Relaxed structures from a DFT study of the reaction OH* + MeOH → OMe* + H2O (surface group's replacement) on hydroxylated anatase TiO2(001), with 4.7 terminal OH per nm²

They can include metastable forms and reference structures, such as a clean host or a free molecule. Learned potentials proposed many of the starting structures, and made any amorphous part.

A slab (CH14O78Ti36), relaxed in r2SCAN+rVV10 with the first 63 atoms held:
129
Lattice="11.3252 0 0 0 11.3252 0 0 0 27.5" pbc="T T F"
H 8.209 0.358 6
H 1.219 0.565 6.51
H 5.074 3.08 6.616
O 7.602 0.597 6.709
H 11.316 2.146 6.725
O 0.296 0.587 6.818
O 3.492 0.589 6.821
H 3.692 1.567 6.768
H 7.426 2.144 6.76
O 11.254 3.138 6.788
O 4.137 3.077 6.883
O 7.269 3.125 6.881
O 0.017 5.879 7.621
O 3.733 5.895 7.627
O 7.56 5.909 7.598
O 11.28 9.149 7.622
O 3.805 9.166 7.598
O 7.571 9.197 7.658
Ti 11.31 4.165 8.206
Ti 3.755 10.856 8.22
Ti 7.536 10.867 8.233
Ti 3.772 4.221 8.28
Ti 7.527 4.213 8.252
Ti 11.322 10.812 8.269
Ti -0.001 7.499 8.414
Ti 3.772 7.538 8.405
Ti 7.549 7.511 8.417
O 9.453 11.131 8.65
O 5.666 11.151 8.643
O 1.91 3.917 8.657
O 9.411 4.004 8.693
O 5.644 4.198 8.778
O 5.663 7.532 8.775
O 9.434 7.519 8.785
O 1.884 7.566 8.78
O 1.871 10.9 8.752
O 3.765 3.738 10.233
O 7.541 3.722 10.218
O 11.323 3.737 10.187
O 7.551 11.246 10.197
O 11.315 11.25 10.237
O 3.781 11.277 10.204
O 3.774 7.502 10.328
O 7.546 7.479 10.333
O 11.324 7.494 10.337
Ti 1.874 3.714 10.639
Ti 9.431 3.734 10.633
Ti 5.655 11.305 10.639
Ti 9.438 11.298 10.65
Ti 5.659 3.75 10.664
Ti 1.887 7.501 10.727
Ti 5.658 7.518 10.728
Ti 9.437 7.51 10.728
Ti 1.89 11.271 10.658
O 1.876 1.839 11.058
O 5.665 1.846 11.06
O 9.434 1.844 11.06
O 1.883 5.615 11.093
O 5.657 5.632 11.125
O 9.435 5.617 11.103
O 1.894 9.389 11.119
O 5.66 9.404 11.093
O 9.427 9.398 11.096
O 5.653 11.3 12.627
O 9.431 11.281 12.607
O 1.886 3.728 12.672
O 5.656 3.731 12.692
O 9.426 3.723 12.683
O 1.874 7.511 12.671
O 5.663 7.521 12.697
O 9.431 7.506 12.696
O 1.889 11.294 12.657
Ti 1.881 9.416 13.04
Ti 5.656 9.419 13.031
Ti 9.432 9.403 13.031
Ti 5.655 1.846 13.111
Ti 9.431 1.831 13.076
Ti 1.891 1.862 13.104
Ti 1.876 5.613 13.098
Ti 5.657 5.596 13.12
Ti 9.435 5.578 13.121
O 3.769 9.424 13.428
O 7.546 9.443 13.428
O 11.317 9.416 13.433
O 0.002 1.831 13.506
O 7.549 1.849 13.522
O 3.776 5.636 13.532
O 3.767 1.837 13.554
O 7.539 5.64 13.564
O 11.312 5.605 13.552
O 9.446 1.402 14.963
O 5.679 1.602 15.049
O 1.891 6.015 14.999
O 1.883 9.363 14.989
O 5.659 9.427 14.977
O 9.428 9.413 14.984
O 1.856 1.694 15.085
O 5.636 5.779 15.127
O 9.432 5.764 15.11
Ti 3.769 9.424 15.349
Ti 7.543 9.422 15.347
Ti 11.319 9.388 15.354
Ti 3.78 1.434 15.541
Ti 7.564 1.393 15.489
Ti 11.319 1.378 15.464
Ti 0.009 6.063 15.53
Ti 3.765 6.102 15.491
Ti 7.556 6.059 15.533
O 7.524 7.739 16.107
O 3.816 7.77 16.13
O 0.036 11.037 16.129
O 3.747 11.052 16.137
O 11.279 7.756 16.15
O 7.533 11.032 16.162
O 7.828 2.517 16.839
O 10.943 2.534 16.851
H 7.685 3.502 16.929
O 0.284 5.015 16.941
O 3.416 5.008 16.94
O 3.837 2.468 16.956
H 3.741 3.458 17.022
H 0.075 4.037 16.984
H 10 2.541 17.098
O 7.495 5.053 17.058
H 2.477 5.021 17.201
H 5.705 5.102 18.101
C 6.765 5.315 18.255
H 6.892 6.36 18.546
H 7.153 4.667 19.042

A slab (CH14O78Ti36), relaxed in r2SCAN+rVV10 with the first 63 atoms held:
129
Lattice="11.3252 0 0 0 11.3252 0 0 0 27.5" pbc="T T F"
H 8.209 0.358 6
H 1.219 0.565 6.51
H 5.074 3.08 6.616
O 7.602 0.597 6.709
H 11.316 2.146 6.725
O 0.296 0.587 6.818
O 3.492 0.589 6.821
H 3.692 1.567 6.768
H 7.426 2.144 6.76
O 11.254 3.138 6.788
O 4.137 3.077 6.883
O 7.269 3.125 6.881
O 0.017 5.879 7.621
O 3.733 5.895 7.627
O 7.56 5.909 7.598
O 11.28 9.149 7.622
O 3.805 9.166 7.598
O 7.571 9.197 7.658
Ti 11.31 4.165 8.206
Ti 3.755 10.856 8.22
Ti 7.536 10.867 8.233
Ti 3.772 4.221 8.28
Ti 7.527 4.213 8.252
Ti 11.322 10.812 8.269
Ti -0.001 7.499 8.414
Ti 3.772 7.538 8.405
Ti 7.549 7.511 8.417
O 5.666 11.151 8.643
O 1.909 3.917 8.657
O 9.411 4.004 8.693
O 9.453 11.131 8.65
O 5.644 4.198 8.778
O 5.663 7.532 8.775
O 9.434 7.519 8.785
O 1.884 7.566 8.78
O 1.871 10.9 8.752
O 3.765 3.738 10.233
O 7.541 3.722 10.218
O 11.323 3.737 10.187
O 7.551 11.246 10.197
O 11.315 11.25 10.237
O 3.781 11.277 10.204
O 3.774 7.502 10.328
O 7.546 7.479 10.333
O 11.324 7.494 10.337
Ti 1.874 3.714 10.639
Ti 9.431 3.734 10.633
Ti 5.655 11.305 10.639
Ti 9.438 11.298 10.65
Ti 5.659 3.75 10.664
Ti 1.887 7.501 10.727
Ti 5.658 7.518 10.728
Ti 9.437 7.509 10.728
Ti 1.89 11.271 10.658
O 1.876 1.839 11.058
O 5.665 1.846 11.059
O 9.434 1.844 11.06
O 1.883 5.615 11.093
O 5.657 5.631 11.125
O 9.435 5.617 11.103
O 1.894 9.389 11.119
O 5.66 9.404 11.093
O 9.427 9.398 11.096
O 5.653 11.299 12.626
O 9.434 11.283 12.607
O 1.886 3.728 12.673
O 5.655 3.73 12.689
O 9.429 3.725 12.685
O 1.88 7.51 12.672
O 5.666 7.52 12.698
O 9.43 7.507 12.694
O 1.891 11.293 12.657
Ti 1.885 9.416 13.04
Ti 5.659 9.418 13.031
Ti 9.435 9.405 13.03
Ti 5.655 1.845 13.108
Ti 9.432 1.834 13.076
Ti 1.893 1.864 13.104
Ti 1.881 5.614 13.1
Ti 5.659 5.594 13.116
Ti 9.433 5.582 13.126
O 3.773 9.423 13.429
O 7.549 9.446 13.427
O 11.321 9.413 13.432
O 0.001 1.828 13.506
O 7.547 1.85 13.519
O 3.779 5.632 13.536
O 3.765 1.838 13.553
O 7.538 5.636 13.563
O 11.316 5.608 13.552
O 9.443 1.411 14.966
O 5.677 1.592 15.044
O 1.894 6.01 15.004
O 1.885 9.362 14.989
O 5.663 9.421 14.978
O 9.433 9.421 14.983
O 1.855 1.696 15.087
O 5.641 5.759 15.127
O 9.434 5.796 15.105
Ti 3.772 9.419 15.349
Ti 7.548 9.426 15.346
Ti 11.322 9.392 15.353
Ti 3.779 1.431 15.543
Ti 7.559 1.395 15.484
Ti 11.319 1.381 15.462
Ti 0.01 6.071 15.525
Ti 3.768 6.091 15.501
Ti 7.538 6.064 15.536
O 7.551 7.743 16.107
O 3.819 7.764 16.126
O 0.039 11.041 16.128
O 3.748 11.048 16.136
O 11.281 7.761 16.154
O 7.534 11.034 16.162
O 7.796 2.526 16.832
O 10.94 2.538 16.852
H 7.618 3.503 16.931
O 0.261 5.02 16.942
O 3.424 5.002 16.946
O 3.843 2.461 16.957
H 3.768 3.451 17.037
H 0.07 4.038 16.971
H 9.995 2.542 17.087
O 7.57 5.082 17.075
H 2.49 5.013 17.221
H 9.287 5.227 18.227
C 8.211 5.405 18.309
H 8.037 6.454 18.555
H 7.79 4.77 19.09
